formula	symmetry	case	theory	remark	result
stibioclaudetite (SbAsO3)	-	Sb antisite on the As site	r2SCAN+rVV10 with HSE06 band edges	-	no. of unpaired electrons for defect charge 0 0.00; no. of unpaired electrons for defect charge -2 0.00; no. of unpaired electrons for defect charge -3 1
wolframite-type scandium tantalate	-	Co substitutional on Sc	r2SCAN with HSE06 band edges	-	no. of unpaired electrons for defect charge +3 3; no. of unpaired electrons for defect charge +2 2; no. of unpaired electrons for defect charge +1 1; no. of unpaired electrons for defect charge 0 4; no. of unpaired electrons for defect charge -1 3; no. of unpaired electrons for defect charge -2 2
potassium germanyl phosphate	Pna2_1, orthorhombic	H interstitial	r2SCAN with HSE06 band edges	-	no. of unpaired electrons for defect charge +1 0.00; no. of unpaired electrons for defect charge 0 1; no. of unpaired electrons for defect charge -1 0.00
potassium hexabromoselenate	P4/mnc, tetragonal	S substitutional on Br, crystallographic site 4e, x/a = 0, y/b = 0, z/c = 0.24	r2SCAN+rVV10 with HSE06 band edges	-	no. of unpaired electrons for defect charge +1 0.00; no. of unpaired electrons for defect charge 0 1; no. of unpaired electrons for defect charge -1 0.00
magnesium tantalate	Pbcn, orthorhombic	Co substitutional on Mg	r2SCAN with HSE06 band edges	further charges may be stable	no. of unpaired electrons for defect charge +3 2; no. of unpaired electrons for defect charge +2 1; no. of unpaired electrons for defect charge 0 3; no. of unpaired electrons for defect charge -1 2
lutetium stannate	Fd-3m, cubic	Mg substitutional on Lu	r2SCAN with HSE06 band edges	-	no. of unpaired electrons for defect charge +2 1; no. of unpaired electrons for defect charge +1 0.00; no. of unpaired electrons for defect charge 0 1; no. of unpaired electrons for defect charge -1 0.00
Cu2CdSiS4	Pmn21	Cu on Si's site	r2SCAN with HSE06 band edges	further charges may be stable	no. of unpaired electrons for defect charge 0 1; no. of unpaired electrons for defect charge -1 2; no. of unpaired electrons for defect charge -2 1
stannite GaZn2CuS4	-	Ga vacancy defect	r2SCAN with HSE06 band edges	-	no. of unpaired electrons for defect charge +2 1; no. of unpaired electrons for defect charge +1 0.00; no. of unpaired electrons for defect charge 0 1; no. of unpaired electrons for defect charge -1 2; no. of unpaired electrons for defect charge -2 1; no. of unpaired electrons for defect charge -3 0.00
Hf3Sr2O8	C2/m, monoclinic	Sr antisite on the Hf site, site multiplicity 4, Wyckoff letter h, frac. coords 0 0.26 0.5	r2SCAN with HSE06 band edges	-	no. of unpaired electrons for defect charge -1 1; no. of unpaired electrons for defect charge -2 0.00
defect chalcopyrite ZnGa2S4	I-4	S on Zn's site	r2SCAN with HSE06 band edges	further charges may be stable	no. of unpaired electrons for defect charge +3 1; no. of unpaired electrons for defect charge +1 1; no. of unpaired electrons for defect charge 0 0.00; no. of unpaired electrons for defect charge -1 1; no. of unpaired electrons for defect charge -2 0.00
Te2O3F2	P-1, triclinic	C substitutional on O, atomic position 2i: 0.01, 0.87, 0.7	r2SCAN+rVV10 with HSE06 band edges	further charges may be stable	no. of unpaired electrons for defect charge +4 0.00; no. of unpaired electrons for defect charge +3 1; no. of unpaired electrons for defect charge +2 0.00; no. of unpaired electrons for defect charge -2 0.00
Sr2PO3N	Pnma	N on O's site, site 8d at 0.23 0.53 0.33	r2SCAN with HSE06 band edges	-	no. of unpaired electrons for defect charge +1 0.00; no. of unpaired electrons for defect charge 0 1; no. of unpaired electrons for defect charge -1 0.00